DFT results

With HSE06, we obtain for Mg3(BO3)(CO3)(OH) in C2 a calculated band gap of 6.5 eV.
Calculations on VTcO4 in I41md with r2SCANh yield a calculated band gap of 1.1 eV.
With HSE06, we obtain for Zn3P2O8 in P2_1/c, No. 14 a calculated band gap of 5.4 eV.
With HSE06, we obtain for Ge in P4_32_12, No. 96 a calculated band gap of 0.9 eV.
Calculations on MnHg2F6 in P2/c, No. 13 with r2SCAN+U+rVV10 yield a calculated band gap of 0.8 eV.
Calculations on Ti2Hf2ScAuBa6O18 in Immm, No. 71 with HSE06 yield a calculated band gap of 2.8 eV.
Calculations on AlSc3O6 in R-3, No. 148 with r2SCAN yield a calculated band gap of 5.0 eV.
Calculations on Nb4AuAgBr4F24 in P-1, No. 2 with HSE06 yield a calculated band gap of 0.7 eV.
With r2SCAN, we obtain for TiCoN in P4/nmm, No. 129 a calculated band gap of 0.0 eV.
With r2SCAN+rVV10, we obtain for In2PdSe4 in R-3m, No. 166 a calculated band gap of 0.0 eV.
Calculations on FeCo3Rh4Si4 in Pm with PBEsol yield a calculated band gap of 0.0 eV.
With r2SCAN, we obtain for ZnMn2C in R-3m, No. 166 a calculated band gap of 0.0 eV.
As measured, GeO2 (rutile, P42/mnm) has a band gap of 4.68 eV. With DD-RSH-CAM with spin-orbit coupling, we obtain for GeO2 in I41/amd a calculated band gap of 6.1 eV.
With HSE06, we obtain for Cu2TbAg6K5F32 in P2, No. 3 (remark: 4f levels left out) a calculated band gap of 3.7 eV.
Calculations on SmRb3Sb2 in Ibam, No. 72 with HSE06 (remark: 4f levels left out) yield a calculated band gap of 1.5 eV.
Calculations on Be2MgS3 in Cc, No. 9 with HSE06 yield a calculated band gap of 4.1 eV.
With r2SCANh, we obtain for In6Cs8Si7O26 in Cm, No. 8 a calculated band gap of 2.7 eV.
Calculations on V3ZnLi6O3H6F23 in P3, No. 143 with GW (G₀W₀@r2SCAN) yield a calculated band gap of 7.3 eV.
With HSE06, we obtain for Be3MgO4 in Pna2_1, No. 33 a calculated band gap of 7.7 eV.
With r2SCAN+rVV10, we obtain for Sc2Te2S in C2/c, No. 15 a calculated band gap of 0.3 eV.
Calculations on Zr3Fe3Mn2Y4Sr4O24 in P2_1/c, No. 14 with HSE06 yield a calculated band gap of 0.0 eV.
Calculations on Mo2YN3 in C2/m, No. 12 with r2SCAN yield a calculated band gap of 0.0 eV.
With HSE06, we obtain for BeMgTe2 in P3m1, No. 156 a calculated band gap of 1.7 eV.
With r2SCAN, we obtain for MoZn2O5 in P2_1/c, No. 14 a calculated band gap of 2.8 eV.
With HSE06, we obtain for Gd2BaO4 in Pnma, No. 62 a calculated band gap of 4.7 eV.
With r2SCAN+U, we obtain for Mo3O5 in C2/c, No. 15 a calculated band gap of 0.0 eV.
Calculations on Cu4Fe2O5 in Pc with r2SCANh yield a calculated band gap of 0.9 eV.
With HSE06, we obtain for Zr2Cd3CaNa4O10 in P1, No. 1 a calculated band gap of 3.7 eV.
Calculations on Cs2C2 in P-62m, No. 189 with HSE06 yield a calculated band gap of 4.1 eV.
With r2SCAN, we obtain for SrGePN3 in P2_1, No. 4 a calculated band gap of 1.2 eV.
With r2SCAN, we obtain for CaZnHf2N4 in P2/m a calculated band gap of 1.2 eV.
Calculations on Cr4NiLiS8 in F-43m, No. 216 with r2SCAN yield a calculated band gap of 0.2 eV.